DFT-HSE06 run on ErPrH2Cl4 [P-6m2], Zr_Pr (remark: 4f levels left out) finished: (0/-1) CTL above the VBM = 4.72 eV, (0/-1) CTL below the CBM = 0.27 eV
r2SCAN with HSE06 band edges run on ScGa7N8 [Cm], Eu on Sc's site finished: (+1/0) CTL above the VBM = 0.41 eV, (0/-1) CTL below the CBM = 0.37 eV